Formula; Space group; Case; Functional; Remark; Result
monoclinic TiNbSe4; P2/m; -; MS0; doubtful: it includes the strain energy of another functional's geometry; formation energy -0.98 eV/atom
rhombohedral Pd3O8; R-3; -; SevenNet-l3i5 (machine-learned potential); without LO-TO splitting; highest zone-center phonon frequency 867 cm-1
rhombohedral PtZrF6; R-3; -; GGA-PBEsol; -; formation energy -2.42 eV/atom
Na2MgZnSbAs; Pmm2; -; HSE; -; volume 24.2 Å³/atom
trigonal CsHgInF6; P312; -; PET-MAD-S 1.6 (machine-learned potential); -; bulk modulus 27 GPa
monoclinic Cd2Si2BiAs3; C2; -; r²SCAN; -; "density 5.690 g/cm³; mean distance to the nearest neighbour 2.476 Å; lattice constant a 12.70 Å; lattice constant b 6.019 Å; lattice constant c 6.149 Å; β of the conventional cell 117.5 °"
orthorhombic MnCo; Pmma; -; GGA-PBEsol; -; volume 10.0 Å³/atom
tetragonal La2Mn2O3S2; I4/mmm; -; HSE; not the ground state; largest spin moment on one atom 4.266 μB
tetragonal LaRhAl4Si2; P4/mmm; -; r²SCAN; doubtful: the k-mesh, or the interpolation on it, may be too coarse; density of states within about 0.2 eV of the Fermi level 0.273 states/eV per atom
tetragonal Mn2AlSi; I4mm; -; OFR2; -; formation energy -0.24 eV/atom
cubic Fe3PdC; Pm-3m; -; rVV10; -; "density of states within about 0.2 eV of the Fermi level 1.163 states/eV per atom; spin polarisation near the Fermi level -32.99 %; largest spin moment on one atom 2.106 μB"
tetragonal Cs4TlBr5; I4; +1% biaxial strain parallel to (001); r²SCAN; without LO-TO splitting; highest zone-center phonon frequency 83 cm-1
tetragonal LaAgMo2O8; I-4; at 5 GPa; r²SCAN; -; "lattice constant a 5.291 Å; lattice constant c 11.31 Å; density 5.941 g/cm³; mean distance to the nearest neighbour 1.888 Å; shortest distance from Ag to its first shell of neighbours 2.467 Å; longest distance from Ag to its first shell of neighbours 2.529 Å"
rhombohedral InYTe2; R3m; cell parameters taken from InBiTe2; r²SCAN; -; "mean distance to the nearest neighbour 3.201 Å; mean distance from the Y site to its 6 nearest neighbours 3.116 Å"
MgRh5; P-62m; +1% biaxial strain in the (0001) plane; MACE-MPA-0 (machine-learned potential); -; volume 14.5 Å³/atom
FeB-type TiSi; -; -; LDA; -; density of states within about 0.2 eV of the Fermi level 0.291 states/eV per atom
orthorhombic CaFeOS; Cmc21; cell parameters taken from CaCoOS; r²SCAN; -; net magnetic moment 0.00 μB/atom
tetragonal LiCd2AlSe4; I-4; -; SevenNet-l3i5 (machine-learned potential); -; formation energy -0.86 eV/atom
Ni4N; Pm-3m; -2.4% biaxial strain in the (001) plane; LDA; -; net magnetic moment 0.18 μB/atom
monoclinic Hf2AlC; C2/m; -; r²SCAN; -; volume 16.5 Å³/atom
SnHgSe2; P63mc; -; HSE; -; theoretical band gap 0.61 eV
hexagonal MgCu3B; P63/mmc; -; optB86b-vdW; -; density of states within about 0.2 eV of the Fermi level 0.212 states/eV per atom
CaHfAu2; P4/mmm; -; r²SCAN; -; "resistivity times mean free path, ρλ (in the basal plane) 10.70 10⁻¹⁶ Ω m²; resistivity times mean free path, ρλ (along c) 26.10 10⁻¹⁶ Ω m²"
half-Heusler MgPtSb; -; +0.5% biaxial strain parallel to (110); GGA-PBEsol; -; volume 20.7 Å³/atom
trigonal RbNaHgF6; P312; -; GGA-PBEsol; -; volume 19.4 Å³/atom
NaAlGeO4; I-4; -; DD-RSH-CAM; -; theoretical smallest direct gap 9.075 eV
tetragonal Ti2HfSb; P4/mmm; -; GGA-PBEsol; -; "density of states within about 0.2 eV of the Fermi level 1.165 states/eV per atom; mean Fermi velocity 2.379 10⁵ m/s; shear modulus (Hill average) 51.58 GPa; Young's modulus (Hill average) 135.4 GPa; elastic constant C11 154.9 GPa; elastic constant C12 127.9 GPa"
trigonal NaLi2AcP2; P-3m1; -4.5% biaxial strain parallel to (0001); r²SCAN; -; "energy relative to the unstrained cell 35.09 meV/atom; mean in-plane stress, positive in tension -6.536 GPa"
orthorhombic Ge5Si2C; Cmm2; at 16 GPa; r²SCAN; -; "longest distance from C to its first shell of neighbours 2.025 Å; change in volume -12.06 %"
Cd2Hg4STe5; P3m1; +1.5% uniaxial strain along [1-100]; r²SCAN; -; "energy relative to the unstrained cell 0.702 meV/atom; uniaxial stress, positive in tension 0.501 GPa"
tetragonal Cd2SbI; I-42d; -; PET-MAD-S 1.6 (machine-learned potential); -; volume 37.9 Å³/atom
tetragonal Sc2As; P4/nmm; -; PET-MAD-S 1.6 (machine-learned potential); -; "shear modulus (Hill average) 51.23 GPa; Young's modulus (Hill average) 125.7 GPa; elastic constant C11 120.5 GPa; elastic constant C12 53.96 GPa; elastic constant C13 38.43 GPa; elastic constant C33 197.1 GPa"